Calculated properties

## trigonal Ba3Sr2Nb4O15 (space group P3m1)
r²SCAN results
remark: doubtful: the cell and its end members may not have kept one structure
alloy formation enthalpy from the P-3m1 parent compounds Ba5Nb4O15 and Sr5Nb4O15: 9.592 meV/atom

## cubic SrCu7O12 (space group Im-3), point defect V_{O}⁰, calculated in a cell of 40 atoms
r²SCAN results
average DOS within approximately ±0.4 eV of the Fermi level: 0.432 states/eV per atom

## YAgSnTe3 (space group P21/m), neutral Y-on-Ag antisite, 24-atom cell, from the pure elements
BLYP results
remark: doubtful: it includes the strain energy of another functional's geometry
E_f: -0.73 eV

## tetragonal RuPt (space group P4/nmm), point defect Zn_{Pt}, substituted fraction x = 1/16
HSE results
average DOS within approximately ±0.4 eV of the Fermi level: 0.649 states/eV per atom

## NbPd2, (110) film, ~9 Å thick, outermost Nb replaced by Ta
HSE results
average DOS within approximately ±0.2 eV of the Fermi level: 0.506 states/eV per atom

## orthorhombic TaRh2 (space group Pnma)
HISS results
average DOS within approximately ±0.4 eV of the Fermi level: 0.399 states/eV per atom

## rhombohedral CoCu2Al4 (space group R-3m), point defect V_{Cu}⁰, calculated in a cell of 28 atoms
r²SCAN results
average DOS within approximately ±0.4 eV of the Fermi level: 0.409 states/eV per atom
spin polarisation of the electronic states near the Fermi level: -23.53 %
total spin moment ms of the cell: 3.949 Bohr magnetons
largest atomic spin magnetic moment: 1.128 Bohr magnetons

## V5MoMn4 (space group P4/mmm), (110) surface, 8.1 Å film
r2SCAN+rVV10 results
calculated Eg: 0.00 eV

## tetragonal LaIrPtSi2(100) slab (space group P4/nmm), 4.2 Å thin film
vdW-DF-cx results
average DOS within approximately ±0.2 eV of the Fermi level: 0.859 states/eV per atom

## trigonal Hg2Zn4SeTe5 (space group P3m1), point defect O_{i}⁰, calculated in a cell of 36 atoms
r²SCAN results
largest displacement magnitude among host-lattice atoms: 0.500 Å

## tetragonal Au4In2SnSb (space group I4/mmm), point defect Bi_{Sn}, substituted fraction x = 1/4
HSE results
remark: doubtful
energy of substitution: 0.21 eV

## Pb4Sn2Se3Te3 (space group P1), neutral Sn-on-Se antisite (site 1 of 3), 24-atom cell
HSE results
calculated energy of the lowest unoccupied state relative to the highest occupied state: 0.000 eV

## Pd5SnSe2 (space group I4/mmm), sheet, 1 layer
rVV10 results
enthalpy of formation: -0.27 eV/atom

## monoclinic RuBi2O6 (space group C2/m), point defect S_{Bi} (8-fold site), substituted fraction x = 1/8
GGA-PBEsol results
average DOS within approximately ±0.4 eV of the Fermi level: 0.409 states/eV per atom

## tetragonal HfTiRh6 (space group P4/mmm), point defect Rh_{Ti}⁰, calculated in a cell of 32 atoms
SOGGA11 results
average DOS within approximately ±0.4 eV of the Fermi level: 0.905 states/eV per atom

## trigonal SnSi3C2Ge2 (space group P3m1)
WC results
average DOS within approximately ±0.4 eV of the Fermi level: 0.122 states/eV per atom

## orthorhombic Ga2GeO5 (space group Cmcm)
MACE-MPA-0+D3(BJ) (machine-learned potential) results
volume: 10.9 A^3/atom

## rhombohedral Hf7C3 (space group R-3m), point defect V_{C}⁰ (site 2 of 2), calculated in a cell of 30 atoms
r²SCAN results
average outward movement of the atoms coordinating the defect site: 0.058 Å
largest displacement magnitude among host-lattice atoms: 0.060 Å

## tetragonal SrCaMg4Ag8 (space group P4/mmm)
GGA-PBEsol results
average DOS within approximately ±0.4 eV of the Fermi level: 0.367 states/eV per atom
alloy formation enthalpy from the I4/mmm parent compounds CaMg2Ag4 and SrMg2Ag4: 1.537 meV/atom

## hexagonal Co3Al(11-20) slab (space group P-6m2), 7.7 Å thin film
GGA-PBEsol results
net magnetization: 1.04 μB per atom

## hexagonal Mg4Zn3(10-11) slab (space group P63/m), 7.7 Å thin film
PBEsol+D3(BJ) results
work function Φ: 3.45 eV

## Li3Tl (space group Fm-3m), neutral Li vacancy (next to 8 Li), 32-atom cell, Li-rich
GGA-PBEsol results
E_f: 0.84 eV

## hexagonal LuPtAs (space group P63/mmc), point defect Si_{As}, 8.33% Si doping
HLE17 results
average DOS within approximately ±0.4 eV of the Fermi level: 0.245 states/eV per atom

## Ti3SiO8 (space group Pm), Bi substituting for Ti (site 3 of 3), 1 in 6
HSE results
energy of substitution: 8.72 eV

## hexagonal TiMo2AlC2 (space group P63/mmc), point defect Pb_{Mo}, substituted fraction x = 1/16
r²SCAN results
energy of substitution: 5.40 eV

## Cd8Se5Te3 (space group Pm)
r2SCAN+SOC results
calculated largest eigenvalue gap in the neighborhood of the Fermi level: 0.634 eV
calculated energy of the lowest unoccupied state relative to the highest occupied state: 0.634 eV

## orthorhombic zinc germanium nitride (space group Pna21)
r²SCAN results
calculated largest eigenvalue gap in the neighborhood of the Fermi level: 2.296 eV
calculated energy of the lowest unoccupied state relative to the highest occupied state: 2.296 eV
experimental value: band gap = 3.4 eV (direct)

## Au3Sn2Ge2 (space group C2/m), (001) surface, 6.2 Å film
PET-OMat-S (machine-learned potential) results
surface energy per unit area: 0.48 J/m2

## cubic Fr2NaFeCl6(110) slab (space group Fm-3m), 11.0 Å thin film
HSE results
electron affinity: 4.77 eV

## monoclinic Pd3Cu7(100) slab (space group C2/m), 12.9 Å thin film
HISS results
calculated Eg: 0.00 eV

## tetragonal TaW2Mo3 (space group P4/mmm), point defect Sn_{Ta}, substituted fraction x = 1/4
GGA-PBEsol results
average DOS within approximately ±0.4 eV of the Fermi level: 0.552 states/eV per atom

## Rb2CrF5 (space group P4/mmm), neutral F interstitial, 32-atom cell
r2SCAN+rVV10 results
remark: doubtful
total spin moment ms of the cell: 0.019 Bohr magnetons
largest atomic spin magnetic moment: 2.318 Bohr magnetons